Computed values

AsSeS (P21/c) (element: S) was studied in BSE on r²SCAN, where its redshift of the first sulfur K-edge peak from the conduction band onset by the Bethe-Salpeter equation equals 0.1 eV and its linear dichroism at the S 1s absorption edge equals 0.27 Mb.